Calculated properties

| Crystal | Space group | Case | Theory | Longest Br–neighbour distance in the first coordination sphere [Å] | Relative change in volume ΔV/V0 [%] |
|---|---|---|---|---|---|
| BrH3Pb | No. 36 | P = 2.5 GPa | HSE06+D3 | 2.984 | -16.58 |